Simulation summary

formula & space group & system & theory & remark & result \\
\hline
interstitial O in amorphous Ga-Zn oxide (Ga:Zn = 5:1) & - & at a site where it rests at charge 0 as a peroxide ion, with O bonded to Ga at 1.82 Å, and O bonded to Zn at 1.92 Å, Ga at 1.92 Å & DFT (r2SCAN) & a learned potential made the glass; not checked against measurements, and a related check on crystals missed; a single hole may be bound too weakly; one site in one model & defect correlation energy U_eff 0.20 eV \\
decomposition of surface-bound Al(N(CH3)3) to an adsorbed aluminum atom and adsorbed N(CH3)3 on the nickel (111) surface & - & - & RPBE//rev-vdW-DF2 & this method puts whole depositions too far uphill & reaction energy for separately adsorbed reactants and products 0.80 eV \\
low-cristobalite SiO2(101) with 4.9 single silanol groups per square nanometre & - & reaction O-H* + MoOCl4 → O-MoOCl3* + HCl (first ligand exchange), 1.63 nm² surface cell & r2SCAN+rVV10 & - & Bader charge of reacting O (TS) -1.39 e; Bader charge of reacting H (TS) 0.54 e; Bader charge of reacting Mo (TS) 2.47 e; Bader charge of reacting Cl (TS) -0.61 e \\
wurtzite AlN with Mg on 12.5% of the cation sites and Ti on 12.5% of the cation sites & - & stress-free, one quasi-random Al36Mg6Ti6N48 cell & DFT (LDA) & the same calculation in r2SCAN+rVV10 missed its lab check & kt² 14.7 % \\
amorphous In-Ga-Zn oxide (In:Ga:Zn = 3:1:1) & - & O atom (bonded to 2 In and 1 Ga; 2.97 Å from the defect) at an O vacancy holding two H (charge +2; as one H on metal and a hydroxyl; the missing O was bonded to 1 In and 3 Zn; nearest metals In at 2.0 Å, Zn at 2.1 Å, Zn at 2.3 Å, Zn at 2.8 Å and Zn at 3.1 Å) & DFT (r2SCAN) & such values missed their lab check; a learned potential made the glass & ¹⁷O C_Q 3.17 MHz; η_Q 0.51 \\
4H-SiC & P63mc & O on C's site next to a vacancy of Si, 4H polytype, charge 0, spin 1, on the hexagonal site of C and the quasi-cubic site of Si, about Cs symmetry, nucleus: Si with 4 C at 1.82 to 1.90 Å, 1.82 Å from the atom with the most spin, mean of 2 alike, the lower in isotropic coupling's size of 2 such & PBEsol on HSE06 geometries & - & net unpaired spin inside the atomic Voronoi polyhedron 0.013 electrons \\
substitutional B at the Ti site 1.1 Å below the Si/Ti-terminated Ti5Si3(0001) surface & - & B displaced from the lattice site after relaxation & rev-vdW-DF2 & - & vertical offset of B above the highest atoms of the clean substrate -0.07 Å; off-site displacement of B 1.06 Å; r(B–nearest Si) 2.12 Å; B Bader charge -1.00 e; maximum relaxation distance of any host atom 0.24 Å \\
clean Ru(0001) & - & reaction [C6H13S]* + Ru(tmm)(CO)3 → [C6H13S]Ru(tmm)(CO)2* + CO (Ru(tmm)(CO)3 = tricarbonyl(trimethylenemethane)ruthenium) at a full inhibitor layer of hexanethiol (bound by HexSH → C6H13S* + ½ H2; 5.7 per nm²), in-plane cell area 1.57 nm², pressure of the gas 10 Pa & transition-state theory on rev-vdW-DF2//r2SCAN+rVV10 & not checked against measurements; a higher saddle may lie on the way; a spectator ligand has slipped on or left its metal; from a constrained structure, not a true saddle; with estimated vibrations & decadic logarithm of the reverse reaction rate constant, k in s⁻¹, at 250 °C -1.4 \\